Simulation summary

- monoclinic ZrO2 (space group P21/c), C on O's site next to Cl on O's site, charge 0, spin 1/2, on the O site with 4 Zr at a mean 2.21 Å and the O site with 3 Zr at a mean 2.09 Å, about C1 symmetry, nucleus: Zr with 6 O at 2.07 to 2.36 Å and 1 C at 2.21 Å, 2.21 Å from the atom with the most spin: hybrid DFT (HSE06) (remark: this charge is never the stable one) atomic f spin population ρ_f (PAW sphere) 0.002 electrons
- monoclinic hafnium dioxide, (Zr_Hf–Sr_Hf) defect complex, charge -1, spin 1/2, about C1 symmetry, nucleus: Sr with 7 O at 2.28 to 2.48 Å, part of the defect, 2.37 Å from the atom with the most spin: hybrid DFT (HSE06) atomic f spin population ρ_f (PAW sphere) 0.002 electrons